Computed values

cubic Al3Sc (scandium trialuminide) in Pm-3m, L1_2 structure, at 4 GPa hydrostatic pressure, uniaxial tension along [111], other stresses relaxed, stress and strain measured from the pressurized state; DFT-r2SCAN (remark: past the first instability in r2SCAN); separation of the neighboring aluminum atoms pulled apart most under tensile loading to 32.5% strain 3.478 Å
trigonal Pd2Al3 in P-3m1, Ni2Al3-type (D5₁₃), relaxed shear on (11-20) along [0001]; DFT-r2SCAN (remark: the indices depend on the axes' setting, which may be turned 180° about c from the usual one); bond length d of the most stretched Al–Al pair at a shear strain of 17.5% 3.329 Å; bond length d of the most stretched Al–Al pair at a shear strain of 18.4% 3.388 Å; bond length d of the most stretched Al–Al pair at a shear strain of 19.2% 3.519 Å; bond length d of the most stretched Al–Al pair at a shear strain of 21% 4.009 Å